1. otherwise H-covered Ge(110), reaction BCl3(g) → BCl2* + Cl* (dissociative adsorption) at two bonded surface atoms (bare Ge and bare Ge), 1.36 nm² cell: rev-vdW-DF2//r2SCAN+rVV10 (remark: r2SCAN+rVV10 missed its lab check on barriers; a barrierless path may exist) barrier height referenced to the adsorbed state 0.07 eV, apparent barrier referenced to separated reactants -0.25 eV, reverse reaction barrier 0.83 eV, maximum uphill energy along the reaction pathway, from any state to any later one 0.07 eV